Simulation summary

Within DFT-HSE06, hexagonal Eu1 N7 Si4 Yb1 (space group P63mc, No. 186) is found to have a computed band gap of 2.32 eV.